TaNbMn4 (space group Amm2) by GGA-PBE => largest atomic spin magnetic moment 1.030 Bohr magnetons
CsKMnF4 (space group I4mm) by HSE => largest atomic spin magnetic moment 4.633 Bohr magnetons
vanadium dioxide (space group I4/m) by DFT-LDA => largest atomic spin magnetic moment 1.124 Bohr magnetons
CsNa3V2F12 (space group P-4m2) by PBE+U => largest atomic spin magnetic moment 0.980 Bohr magnetons